DFT results

We ran r²SCAN on BaAu3Ge [P4/nmm] and found that its ΔEf is -0.6 eV atom⁻¹. When Mg3Pt12Bi [P4/mmm] is calculated with r²SCAN, the ΔEf is -0.5 eV atom⁻¹. We ran r²SCAN on ScPd8Bi2 [C2/m] and found that its ΔEf is -0.4 eV atom⁻¹. We ran r²SCAN on Ce8Re13B12 [R-3m] and found that its ΔEf is -0.4 eV atom⁻¹.